First-principles data

trigonal CdHgSTe (P3m1, #156), (11-20) facet, 4.5 Å thick film by r2SCAN+D4 → electron affinity 3.76 eV
wurtzite ZnO (P63mc), (10-10) surface, 5.7 Å film by PBEsol → electron affinity 4.66 eV; vs expt.: electron affinity 4.6 eV (single crystal, (10-10) face, sputtered and annealed, extrapolated to time zero after annealing, ARUPS)
CdSnAs2 (R-3m), (11-20) surface, 4.0 Å film by PBEsol → electron affinity 3.94 eV; vs expt.: CdSnAs2 (I-42d): electron affinity 4.9 eV
lonsdaleite (C) (P63/mmc), (0001) surface, 8.3 Å film, hydrogen-capped by HSE06@PBE → electron affinity 0.66 eV
monoclinic Hf2ZrS3Se3 (Cm, #8), sheet, layer number N = 1 by HSE06@PBE → electron affinity 4.65 eV
3R-MoSSe, sheet, 2-layer-thick film by PBE+D3(BJ) (remark: doubtful) → electron affinity 4.91 eV
monoclinic Bi3SbSe3Te3 (Pm, #6), sheet, layer number N = 1 by PBEsol+D3(BJ) → electron affinity 4.82 eV
InGaSSe, tellurium substituting for selenium in a sheet, sublattice concentration 1/9 by HSEsol (remark: doubtful) → electron affinity 4.48 eV
Mo2SeSTe2, sheet by PBE0@PBE (remark: doubtful) → electron affinity 3.78 eV
lautite (CuAsS), (010) facet, 5.7 Å thick film by PBE → electron affinity 4.01 eV
hexagonal InTe (indium telluride) (P-6m2, #187), sheet, layer number N = 1 by HSE06+D3(BJ) → electron affinity 3.53 eV
rhombohedral NiSnBr6 (nickel tin bromide) (R3, #146), sheet, layer number N = 1 by rev-vdW-DF2 → electron affinity 5.40 eV
WTe2 (tungsten telluride), sheet by r²SCAN → electron affinity 3.75 eV
trigonal InAlNSb (P3m1, #156), (11-20) facet, 5.8 Å thick film by r²SCAN → electron affinity 4.76 eV
Cu2WS4 (P-42m), sheet, 3 layers by optB88-vdW → electron affinity 4.54 eV
In2Ga3As5 (C2), (100) surface, 18.5 Å film by AM05 → electron affinity 3.64 eV